Calculated properties

| crystal | symmetry | case | theory | result |
|---|---|---|---|---|
| Pd5AuAs | P4/mmm | - | HSE06 hybrid DFT | density of states N(E) averaged over approximately E_F ± 0.4 eV 0.350 states/eV per atom |
| TcF2Cl2 | Cmmm | - | rVV10 | density of states N(E) averaged over approximately E_F ± 0.4 eV 0.974 states/eV per atom |
| Ba6PtAu2P | R3 | - | r²SCAN+D3(BJ)-ATM | density of states N(E) averaged over approximately E_F ± 0.4 eV 0.733 states/eV per atom |
| Co4Pt3Pd | P4/mmm | Ga-on-Co substitution (next to 4 Co, 4 Pd and 4 Pt), 12.5% Ga | v2-sregTM | density of states N(E) averaged over approximately E_F ± 0.4 eV 0.832 states/eV per atom; spin polarisation near the Fermi level -55.35 %; M_tot per cell 15.45 μB; largest local magnetic moment (spin contribution) 1.982 μB |